First-principles data

DFT-PBEsol predicts that YGaAl2N4 [Pm] (using the InGaAl2N4 cell parameters) has an effective mass of electrons of 0.28 m_e.
DFT-r2SCAN gives CdSnO2 [P2_1/m] (pressurized to 4 GPa) an effective mass of electrons of 0.35 m_e.
RPBE gives Sc2CrFeO6 [R3] (remark: doubtful) an effective mass of electrons of 3.73 m_e.
DFT-PBE gives scheelite-type silver pertechnetate [I4_1/a] an effective mass of electrons of 1.14 m_e.
DFT-PBEsol gives KAgO [I4/mmm] an effective mass of electrons of 0.55 m_e.
WC predicts that ordered Mg0.5Zn0.5O [P-4m2] has an effective mass of electrons of 0.25 m_e.
r2SCAN+rVV10 predicts that ordered ThNBr0.5Cl0.5 [P2_1/m] has an effective mass of electrons of 0.66 m_e.
DFT (LDA) predicts that Ti3SnO8 [C2/m] ((001) plane strained biaxially by +2.4%) has an effective mass of electrons of 0.71 m_e.